compound, space group, case, method, remark, result
Al2S2IBr, "Cm, no. 8", -, HSE06+D3, -, min. S–1NN distance 2.305 angstrom; largest S–ligand distance in the first coordination shell 2.312 angstrom
Ta2SrS5O, "Cm, no. 8", -, r2SCAN, -, min. S–1NN distance 2.419 angstrom; largest S–ligand distance in the first coordination shell 2.506 angstrom
Cd4S3Te, "Cm, no. 8", -, HSE06, -, min. S–1NN distance 2.543 angstrom; largest S–ligand distance in the first coordination shell 2.609 angstrom
LiGaSeS, I212121, +1.5% biaxial strain in the (001) plane, r2SCAN, doubtful: two programs disagree under PBEsol, min. S–1NN distance 2.297 angstrom